{"formula": "TiNb4GaSn2", "sg": "I4/mcm", "xc": "DFT-r2SCAN", "cell volume per atom [A^3/atom]": 18.1}
{"formula": "orthorhombic AlLi3SiO5", "sg": "Pna2_1, no. 33", "case": "element: Li, temperature: 600, vacancies: 2", "xc": "PET-MAD corrected by r2SCAN, by classical dynamics", "remark": "an upper limit", "log₁₀ of the lithium self-diffusion coefficient (or its upper limit) from molecular dynamics with a DFT-corrected interatomic potential at 600 K with 2% of Li sites vacant [cm²/s]": -8.03, "log σ_ion (or upper bound) for Li at T = 600 K and 2% Li-site vacancy concentration [log₁₀ of S/cm]": -3.08}